formula; space group; method; remark; ΔE_mix vs. P6222 MoSi2 and P6222 MoGe2 [meV per atom]
Mo3SiGe5; C2; HSE03; doubtful: it includes the strain energy of another functional's geometry; 14.65